DFT results

α-cristobalite SiO2(101) with 4.9 single silanols per nm², surface O atom (bonded to Si, and to Si of the adsorbate; 0.4 Å below the adsorbate-free surface's top heavy atom) beside the adsorbed product of the step O-H* + SiPh(OMe)3 → O-Si(OMe)3* + C6H6, coverage 0.61 per nm²
functional: HSE06 ΔSCF on r²SCAN+rVV10 geometries
remark: its lab check passed, but had no case like this; the product may have lower forms
binding energy E<sub>b</sub> of the oxygen 1s level with respect to the vacuum level of the surface without adsorbates (calibrated to one measured line): 538.16 eV
O 1s binding energy shift relative to the substrate peak: 0.21 eV

NH<sub>3</sub> on Ru(0001) at an initial Cp coverage of 1.9 nm⁻², surface cell area 1.59 nm²
functional: optB88-vdW//rev-vdW-DF2
remark: the same calculation in rev-vdW-DF2 missed its lab check on clean surfaces; the clean surface's cell may differ in width
E<sub>ads</sub> − E<sub>ads</sub>(clean surface), positive if weaker: 0.35 eV

the reaction Al(CH3CH(CH2)CH3)(Cp)* → Al(CH3CH(CH2)CH3)* + (Cp)* on Al-terminated θ-CuAl2(001)
functional: rev-vdW-DF2
remark: this method missed its lab check; a bond is so stretched that an adsorbate may be little more than its pieces; the path may not begin at the reactant's pose; no saddle was found on the path
forward barrier on the proposed reaction coordinate, measured from the adsorbed reactant: 0.00 eV

non-crystalline In–Ga–Zn oxide with [In]:[Ga]:[Zn] = 10:1:1, In atom (bonded to 5 O; 3.11 Å from the defect) at interstitial H (charge -1; as H on metal; nearest metals In at 1.9 Å, In at 2.0 Å, Ga at 2.8 Å, Ga at 3.0 Å and In at 3.1 Å)
functional: r2SCAN
remark: not checked against measurements; a learned potential made the glass; usually not the lowest form at this charge; without the cell's charged background, about 0.2 eV higher per unit of positive charge; with the core hole its sign may differ
initial-state indium 1s core-electron binding energy minus its mean value in the film without defects: 0.23 eV
initial-state In 1s core-level shift (CLS) from the same atom's binding energy in the pristine structure: 0.00 eV

C at the coincidence interface of Ru(0001) with TiN(001), one solute atom per 1.01 nm², matched at 16:11 surface cells, rotated by 4.3°, TiN strained by 3.1% and -0.2%
functional: PBEsol
remark: not checked against measurements; an idealized interface, with no sites tried inside the TiN
solute trapping energy at the most stable trap site relative to an interstitial site in bulk Ru, negative if trapped: -0.95 eV

Ge(110) surface covered with adsorbed hydrogen, reaction AsH3(g) + H* → AsH2* + H2(g) (exchange with a surface group; the two bonds swap partners) at a surface Ge atom, 1.36 nm² surface cell
functional: ωB97M-V//r²SCAN+rVV10
remark: not checked against measurements
activation energy with respect to the adsorbed reactant: 2.33 eV
saddle-point energy relative to the separated reactants: 2.15 eV
reverse barrier from the adsorbed products: 2.64 eV
overall energy barrier including desorption (largest rise from any state to a later one): 2.33 eV

first transition state in the aqueous cleavage of the Si-O bond of SiH2(SiH3)-OH (a cluster model of silicon) by HF, 3 further explicit waters, etchant at 1 mol/L, associative path; at this point: Si-F forms and 2 H transfers
functional: B3LYP-D4/C-PCM
internuclear distance of the scissile Si–O bond to the leaving group: 1.780 Å
absolute value of the imaginary frequency: 564 cm⁻¹
incipient Si–F bond length: 1.968 Å
angle of the bond being formed to the leaving-group bond: 172 deg

non-crystalline In–Ga–Zn oxide with [In]:[Ga]:[Zn] = 1:1:4, Zn atom (bonded to 5 O; to 4 O without the defect; 2.30 Å from the defect) at interstitial H (charge +1; as a hydroxyl; nearest metals Zn at 2.3 Å, Zn at 2.5 Å, Zn at 2.5 Å, In at 2.6 Å and Ga at 2.7 Å)
functional: LAK on r²SCAN geometries
remark: such values missed their lab check; a learned potential made the glass
C_Q(⁶⁷Zn): 14.3 MHz

Si(100) 2×1 with both atoms of every dimer bearing one Cl, etch step (*Si)2(*SiCl)Si• + SF4(g) → (*Si)2(*SiCl)SiF + SF3(g) (the dangling bond taking F from SF4), 1.18 nm² surface cell
functional: HSE06-D3(BJ)//r²SCAN+rVV10 with a CCSD(T) cluster correction
remark: not checked against measurements
E<sub>ads</sub> of the reactant prior to reaction (more negative = stronger binding): 0.00 eV
ΔE (separated reactants → separated products): -1.62 eV
reaction energy with products still adsorbed, relative to the separated reactants: -1.84 eV
energy change on desorption of the gaseous product: 0.22 eV

SiIOC(CH<sub>3</sub>)(CHC(CH<sub>3</sub>)(O)) adsorbed on Co/Si-terminated CoSi(100)
functional: rev-vdW-DF2
remark: close to its periodic image, so may depend on the cell's size
shortest adsorbate-to-substrate C–Co bond distance: 2.05 Å
shortest adsorbate-to-substrate O–Si bond distance: 1.72 Å
shortest adsorbate-to-substrate Si–Co bond distance: 2.21 Å
minimum Si-Si bond length between adsorbate and surface: 2.61 Å
shortest adsorbate-to-substrate I–Co bond distance: 2.60 Å
shortest adsorbate-to-substrate I–Si bond distance: 3.02 Å

NW<sub>2</sub> (No. 141), oxygen atoms randomly occupying nitrogen lattice sites, 12.0 defects per 100 lattice sites, i.e. 36% of the N sublattice
functional: PBEsol
rms displacement u<sub>rms</sub> of atoms from their lattice sites: 0.14 Å
largest principal strain against the perfect crystal at equal volume (in any cell, uncertain by up to 2 points): 2.8 %

amorphous In-Ga-Zn oxide (In:Ga:Zn = 2:1:1), In atom (bonded to 6 O; 2.87 Å from the defect) at an O vacancy (charge +2; the missing O was bonded to 4 In; nearest metals In at 2.1 Å, In at 2.2 Å, In at 2.6 Å, In at 2.9 Å and In at 3.5 Å)
functional: LAK on r²SCAN geometries
remark: such values missed their lab check, which had only other elements; a learned potential made the glass; the sign means little, as η is near 1
¹¹⁵In quadrupolar coupling constant C_Q: -315 MHz